Computed values

Compound	Symmetry	Method	Remark	Alloy formation enthalpy from the Immm parent compounds La3As2Se and La3P2Se [meV/atom]
La6As3PSe2	C2	optB88-vdW	doubtful: it includes the strain energy of another functional's geometry	1.236